GaN, Mn_Ga–N_i center, charge -1, spin 2, about Cs symmetry, nucleus: Ga with 4 N at 1.92 to 1.96 Å, 3.07 Å from the atom with the most spin, mean of 2 alike by r2SCAN on HSE06 geometries (remark: the isotropic part lacks core polarization; in a test radical the isotropic part was over 25% off the all-electron value) => isotropic ⁶⁹Ga hyperfine coupling a 9.29 MHz, axial ⁶⁹Ga hyperfine coupling b (A∥ = a + 2b) 0.76 MHz